Simulation summary

Within ωB97M-V//r2SCAN+rVV10 with a CCSD(T) cluster correction, the etch step (*O)SiF3 + H2O(g) → *OH + SiF3(OH)(g) (H2O breaking the last Si-O back bond; once the site has reacted with 2 HF) on a-SiO2 with 4.1 OH/nm² (at a site where one Si atom starts bonded to F at 1.57, F at 1.57, F at 1.57, O at 1.59 Å, 1.45 nm² cell) (remark: r2SCAN+rVV10 missed its lab check on barriers; one patch of a glass that a learned potential made; one site of one small amorphous model; the surface is metastable, as it has a lower form) is found to have an activation barrier (from the adsorbed state) of 1.68 eV, a transition-state energy (relative to the separated reactants) of 0.89 eV and a reverse barrier (from the adsorbed products) of 1.18 eV.
Within ωB97M-V//r2SCAN+rVV10, the etch step (*Si)SiH2(OH) + HF(g) → *SiH + SiH2F(OH)(g) (HF breaking the last Si-Si back bond) on Si(111) whose top-layer Si atoms each carry one H (1.15 nm² cell) (remark: r2SCAN+rVV10 missed its lab check on barriers) is found to have an activation barrier (from the adsorbed state) of 1.68 eV, a transition-state energy (relative to the separated reactants) of 1.28 eV and a reverse barrier (from the adsorbed products) of 2.80 eV.